Calculated properties

SrAg<sub>2</sub>P<sub>2</sub> (I4/mmm), fixed SrPd<sub>2</sub>P<sub>2</sub> cell / HISS / theoretical band gap: 0.0 eV
CsBrF<sub>2</sub> (P6<sub>3</sub>/mmc) / PBE0-1/3+SOC / volume: 32 Å³ per atom